DFT results

At the MACE-MPA-0 (machine-learned potential) level, Zn substituting for Ge (6-fold site) in Ta10Ge7 in P-31m (1 in 14) shows an energy of substitution of 0.70 eV.
According to PET-OMat-S+D3(BJ) (machine-learned potential), a sheet of trigonal I<sub>7</sub>Nb<sub>3</sub>Te in No. 156 (3-layer stack) has an energy of cleavage of 0.34 J m-2.
At the HISS+SOC level, a (101)-oriented tetragonal CuGa<sub>4</sub>Pt surface in No. 123 (film thickness 6.7 Å) (remark: doubtful) shows a work function φ of 4.36 eV.
According to HSE06, a (010) film of CN (~11 Å thick, outermost C replaced by Ge) (remark: doubtful: this k-mesh is coarse for a metal) has a work function φ of 4.88 eV.
According to BEEF-vdW, Zn3GaO4 in I-42m has an electronic density of states near the Fermi level (within about 0.4 eV) of 0.104 states/eV per atom.
At the DD-RSH-CAM level, substitutional Te on the Se site in trigonal N<sub>2</sub>SeTh<sub>2</sub> in No. 164 (1 in every 6 substituted) shows a computed largest spacing between adjacent energy levels near the Fermi level of 2.542 eV and a computed E<sub>gap</sub> (HOMO-LUMO) of 2.542 eV.
At the PBEsol level, neutral Ca on the Pt site in rhombohedral Ca<sub>2</sub>CuPt<sub>3</sub> in No. 166 (periodic cell with 24 atoms) shows an electronic density of states near the Fermi level (within about 0.4 eV) of 0.437 states/eV per atom.
According to HSE06, the (110) surface of CrZn4 in I4/m (4.2 Å film) has a work function φ of 3.98 eV.
At the HSE06 level, N_i⁰ in NbWGeSi3 in P4mm (24 atoms/cell) shows an electronic density of states near the Fermi level (within about 0.4 eV) of 0.257 states/eV per atom.
According to PBEsol, a (100)-oriented tetragonal GeRhZr<sub>4</sub> surface in No. 97 (film thickness 9.8 Å) has a work function φ of 3.36 eV.
At the GAM level, a sheet of AlGaSe<sub>3</sub> shows an E<sub>vac</sub> − E<sub>VBM</sub> of 6.07 eV.
At the HSE06 level, a (100)-oriented tetragonal NiRh<sub>3</sub> surface in No. 139 (film thickness 7.4 Å) shows a net spin moment of 0.92 μB/atom.